Calculated properties

GGA-PBEsol gives a neutral ruthenium monovacancy (VRu) in hexagonal RuIr3Co3 (space group P63/m) (vs. pure elements, 28 atoms/cell) a defect formation energy of 1.98 eV.